First-principles data

LC-ωPBE-D3(BJ)/SMD//B3LYP-D4 predicts that the aqueous cleavage of the Si-O bond of Si(OH)3-OSi(OH)2F (a cluster model of SiO2) by HF (3 further explicit waters, etchant at 1 mol/L, associative path) (remark: this method missed its lab check) has a Gibbs free energy barrier at 25 °C (largest rise from the reactants or any preceding minimum) of 49.5 kJ mol⁻¹ and a log10(k_Eyring/s⁻¹) per bond at 25 °C with 1 mol/L etchant of 4.1.